When Ca2I2O4SiSn (#2) is calculated with r2SCAN+rVV10, the mass density is 4.20 g cm⁻³, the energy relative to competing phases is 31 meV/atom and the cohesive energy per atom is 5.19 eV/atom.
When F2O10PbTa3TeTl (#19) is calculated with r2SCAN meta-GGA, the volume per atom is 15.8 Å³/atom.